Ru(0001), with a quarter layer of O in hcp hollows (2×2), C atom (in C6H18N3Ti; bonded to 3 H and N; one of 6 alike) of the adsorbed product of the step Ti(NMe2)4 → Ti(NMe2)3* + NMe2*, coverage 0.99 per nm² by PBEsol ΔSCF on r2SCAN+rVV10 geometries (remark: its lab check passed, but had no case like this; the product may have lower forms; the hole is probably overscreened in this small cell; a charge-transfer final state, so the main line may lie higher) -> Fermi-referenced C 1s XPS binding energy calibrated to a single measured peak 285.96 eV
am-InGaZnO4, O atom (bonded to 2 In and 1 Ga at 1.85 to 2.10 Å), quenched sample no. 2, free of defects by HSE06 on r2SCAN geometries (remark: such values missed their lab check; a learned potential made the glass) -> C_Q(¹⁷O) 5.66 MHz
uncovered (111) face of iridium, N atom (bonded to N and C, and to Ir of the surface) of intact adsorbed benzotriazole, adsorption density 0.98 nm⁻² by PBEsol ΔSCF on r2SCAN+rVV10 geometries (remark: not checked against measurements) -> core-level N 1s binding-energy shift (relative to N bonded to N and C in gaseous benzotriazole, after adding the adsorbate-free surface's work function) -0.72 eV
gas-phase electron–SiCl3(NSi2H6) collision process yielding the SiCl2(NSi2H6)⁺ fragment ion, a neutral Cl atom and 2 free electrons by B2GP-PLYP-D3(BJ)//ωB97X-D3(BJ) (remark: not checked against measurements) -> thermodynamic threshold (T = 0 K) 11.54 eV
amorphous WO3 with 4.1 OH per nm² (a model of tungsten's native oxide), reaction O-H* + HfI4 → O-HfI3* + HI, 1.46 nm² cell, gas at 10 Pa by transition-state theory on HSE06-D3(BJ)//r2SCAN+rVV10 (remark: not checked against measurements; one patch of a glass that a learned potential made) -> E_a,des of the gaseous product at 250 °C (Arrhenius) 0.42 eV, log10 of the first-order rate constant for desorption of the gaseous product in s⁻¹ at 250 °C 10.5
Si4O5N2 film on the Si(001) substrate, O atom (bonded to 2 Si at 1.63 to 1.65 Å with an angle of 121°; 3.4 Å from the defect's centre; 1.8 Å into the Si from the interface) at a Si dangling bond (backed by three Si, a model of the Pb1 centre) (charge 0; spin moment 1 μB; 1.1 Å into the Si from the interface) in a stack by PBEsol ΔSCF on HSE06 geometries (remark: atoms' shifts narrowly missed their lab check; one small model of the interface; includes this model's interface dipole) -> initial-state term of the O 1s XPS chemical shift, measured from the mean peak position within the amorphous Si4O5N2 layer of the model without the defect -0.25 eV, O 1s final-state shift, referenced to the mean peak position in the interior of the pristine amorphous Si4O5N2 -1.20 eV
polar orthorhombic (Pca21) HfO2, (011) film at 0% biaxial strain, uniform polarization reversal with oxygen crossing the cation planes, through Pbcm by DFT (LDA) (remark: the same calculation in r2SCAN+rVV10 missed its lab check; real films switch at far lower fields) -> theoretical intrinsic coercivity from the steepest slope of the polarization-reversal path, forward 18.7 MV/cm, intrinsic coercive field from the maximum slope of the switching path, backward 18.7 MV/cm
α-cristobalite SiO2(101) with 4.9 single Si-OH groups per nm², reaction O-Sn(NMe2)3* + H2O + H2O → O-Sn(NMe2)2(OH)* + HNMe2 + H2O (co-reactant's ligand exchange; following O-H* + Sn(NMe2)4 → O-Sn(NMe2)3* + HNMe2; the grafted Sn is bonded to one O of the surface), lateral cell area of 1.63 nm² by RPBE//r2SCAN+rVV10 (remark: r2SCAN+rVV10 missed its lab check on barriers) -> activation energy from the adsorbed state 0.65 eV, energy of the transition state above the separated reactants 0.04 eV, E_b,rev referenced to the adsorbed products 0.51 eV, ΔE‡_overall, largest rise from any state to a subsequent one, desorption step included 0.65 eV
Al interstitial in a-GeO2, mean of per-cell minimum-energy sites by HSE06 on r2SCAN geometries (remark: not checked against measurements; a learned potential made the glass) -> (+3/+1) thermodynamic transition level above the valence band edge 1.87 eV
gaseous SiH3OO⁺, triplet, cation of: silylperoxyl radical by ωB97X-D3(BJ) (remark: the ion is at best metastable) -> distance between bonded silicon and hydrogen atoms 1.466 Å, distance between bonded silicon and oxygen atoms 2.023 Å, distance between the O atoms 1.198 Å
clean (110) facet of W, (cyclopentadienyl)tris(dimethylamido)hafnium adsorbed on a full inhibitor layer of acetic acid (bound by AcOH → C2H3O2* + ½ H2; 7.4 per nm²), less one molecule per cell,, 1.48 nm² surface unit cell, gas-phase pressure of 10 Pa by transition-state theory on optB88-vdW//r2SCAN+rVV10 (remark: not checked against measurements; with estimated vibrations) -> log10 of the equilibrium site occupancy (fraction of sites) by the intact molecule at 250 °C, neglecting reactions -9.7
interstitial N at the coincidence interface of B20 CoSi(001) with Ti(0001), area per solute 1.15 nm², surface cell ratio 6:15, relative rotation 0°, residual Ti strain 3.4% / -0.5% by RPBE (remark: the same calculation in r2SCAN missed its lab check; an idealized interface, with no sites tried inside the Ti; the partner has distorted; the interface was relaxed in a higher electronic state; the conductor would break within itself first) -> solute-induced change in the work of separation per solute atom in the Rice-Wang model, solute on the Ti side after fracture (negative = embrittling) -0.79 eV
splitting of chemisorbed CH2NH into adsorbed CHNH and a hydrogen adatom on Al-terminated RuAl(100) by RPBE//rev-vdW-DF2 (remark: not checked against measurements) -> reaction energy with each species adsorbed separately 0.18 eV
single-layer MoS2 after substitution of 11.5 S/nm² by O, A = 1.40 nm² per surface cell by HSE06//r2SCAN+rVV10 -> ΔE_vac vs. the unmodified surface (referenced to the potential deep in the slab) 1.70 eV
gallium zinc oxide (amorphous, 2 Ga per 1 Zn), Ga atom (bonded to 4 O; 3.06 Å from the defect) (the lower in shift of 2 such) at interstitial H (charge +1; as a hydroxyl; nearest metals Zn at 2.3 Å, Ga at 2.4 Å, Zn at 2.6 Å, Zn at 2.8 Å and Ga at 3.1 Å) by DFT-r2SCAN (remark: not checked against measurements; a learned potential made the glass; without the cell's charged background, about 0.2 eV higher per unit of positive charge; with the core hole its sign may differ) -> ΔE_B(Ga 1s, initial state) with respect to the pristine-film Ga average -0.29 eV, initial-state Ga 1s core-level shift (CLS) from the same atom's binding energy in the pristine structure 0.16 eV
Nb substituting for Hf at the 180° domain wall on (100) in ferroelectric orthorhombic (Pca2_1) HfO2, tetragonal order parameter of equal sign on both sides, polar layers in registry, charge q = +1, defect at (0, 0, 0) referred to the nonpolar parent cell, 51 Å² of wall per defect by HSE06 on r2SCAN+rVV10 geometries (remark: not checked against measurements; the fixed cell favours places midway through a step; uncorrected for its images' field, which can attract the wall) -> binding energy of the defect to the domain wall, positive for attraction 0.082 eV